Fe2PdSi in F-43m / r²SCAN / total magnetic moment per atom: 1.4 Bohr magnetons per atom
Cr2MgO2Cl4 in P21/c / r²SCAN+rVV10 (remark: the magnetic order is undecided) / max. atomic moment: 2.42 μ_B / μ_0M_s: 0.42 T / lowest energy among non-FM spin configurations, referenced to FM: 0.0 meV per magnetic atom
Ru2P2SeS in P21 / r²SCAN / total magnetic moment per atom: 0.0 Bohr magnetons per atom
LiBC (lithium borocarbide) in P-6m2 / LDA / volume per atom: 7 Å^3/atom
antiperovskite Sc3InC in Pm-3m / PBEsol / formation energy from the elements: -0.7 eV per atom
RhKP in P4/nmm / r²SCAN / incompressibility: 24 GPa
MgIn2F4 in I4/mmm / HSE06 / computed minimum direct band gap: 3.33 eV
Co4Fe2B3 in I4/mcm / r²SCAN / total magnetic moment per atom: 1.1 Bohr magnetons per atom
LaCa2H7 in P3m1 / an optimally tuned hybrid with spin-orbit coupling / computed energy band gap: 1.9 eV
BaI2O6 in C2/c / PBE / theoretical density: 4.54 g/cm^3 / cohesive energy of the solid: 3.61 eV per atom; vs experimental value: density 5.23 g/cm³ (293 K)
RuReNb2 in Fm-3m / PBE / shear modulus μ: 96.1 GPa / tensile modulus: 256 GPa
AgF3 in R-3c / HSE06 / computed energy band gap: 2.2 eV
ZnCu2B2S5 in P1 / r²SCAN / formation energy from the elements: -0.5 eV per atom
B2 CdY in Pm-3m / r²SCAN / formation energy from the elements: -0.4 eV per atom
Ti5SiSb2 in I4/mcm / PBE / incompressibility: 123 GPa
MgCs2As2 in Ibam / r²SCAN+rVV10 / total magnetic moment per atom: 0.0 Bohr magnetons per atom
Si2H6IBr in P21 / r²SCAN+D4 / theoretical density: 2.41 g/cm^3 / decomposition energy ΔE_d (compound minus competing phases): 1 meV/atom
Ta3ScN4 in P63/mmc / PBE / formation energy from the elements: -1.4 eV per atom
Ru2PmP2 in I4/mmm / r²SCAN / formation energy from the elements: -1.1 eV per atom
TaGaBa2O6 in Fm-3m / PBE / total magnetic moment per atom: 0.0 Bohr magnetons per atom
PdRb2Br5 in P4/mmm / HSEsol / theoretical density: 4.09 g/cm^3 / decomposition energy ΔE_d (compound minus competing phases): 12 meV/atom
LuCuOSe in P4/nmm / r²SCAN+rVV10 / theoretical density: 8.92 g/cm^3 / decomposition energy ΔE_d (compound minus competing phases): 31 meV/atom / cohesive energy of the solid: 5.72 eV per atom
AlZnMn4Mo2 in R-3m / r²SCAN / formation energy from the elements: -0.1 eV per atom
Au2BaP4 in Fddd / r²SCAN / shear modulus μ: 16 GPa / tensile modulus: 43 GPa